Computed values

Q: What does r2SCAN give for Pb2CdSnSe4 (space group R-3m)?
A: The bulk modulus B is 56 GPa.

Task: estimate the OFR2 result for hexagonal bismuth monotelluride (space group P6_3/mmc).
Answer: mean magnitude of the group velocity on the Fermi surface 4.644 10⁵ m/s

Task: estimate the HSE06 result for Zr3TiO8 (space group I-42m) (+0.8% biaxial strain in the (001) plane).
Answer: cell volume per atom 11 Å³ per atom

Q: What does PBEsol give for CaLaPd2Pb2 (space group P-3m1)?
A: The frequency of the lowest Γ-point optical mode (negative values denote imaginary frequencies) is 43.46 1/cm.

Q: What does r2SCAN give for tetragonal FePd2Rh (space group P4/mmm) (fixed FeRhNi2 cell)?
A: The net spin moment is 1.1 Bohr magnetons per atom.

Task: estimate the r²SCAN+D3(BJ) result for trigonal NbS2Se4Sn2 (space group P3m1) ((0001)-plane biaxial strain: +1.2%).
Answer: length of lattice vector a 3.646 Å, lattice parameter c 18.81 Å, density 5.446 g/cc, avg. NN distance rNN 2.668 Å, minimum first-shell coordination distance d_min of Se 2.716 Å and longest Se–X distance (X = first-shell neighbor) 3.456 Å

Q: What does PBEsol give for orthorhombic La4O10TiZr (space group Amm2)?
A: The cell volume per atom is 17 Å³ per atom.

Task: estimate the HSE06 result for orthorhombic As2K2Pb (space group Ibam) (remark: doubtful: it includes the strain energy of another functional's geometry).
Answer: enthalpy of formation -0.3 eV atom⁻¹

Task: estimate the SevenNet-0 (machine-learned potential) result for orthorhombic Co4MoNbNi2 (space group Cmmm).
Answer: arithmetic mean of the Voigt and Reuss shear moduli 58.59 GPa, polycrystalline Young's modulus (Hill) 161.2 GPa, ν (Hill average) 0.376, vL (polycrystal) 5.613 km/s, speed of sound (shear waves, polycrystal) 2.504 km/s and θD^el 367.0 K

Q: What does HSE06+D3(BJ) give for monoclinic Br7GaSe (space group Pc) (uniaxial ε_[100] = +2%, ε⊥ = 0)?
A: The theoretical minimum direct band gap is 3.195 eV.

Q: What does r2SCAN give for triclinic CdHgMg4S6 (space group P1) (fixed Mg4CdHgSe6 cell) (remark: doubtful)?
A: The orientationally averaged effective hole mass (harmonic average) is 0.628 m₀.

Q: What does PET-MAD-S 1.6 (machine-learned potential) give for TiTaRu3Al3 (space group Pmm2)?
A: The enthalpy of formation is -0.5 eV atom⁻¹.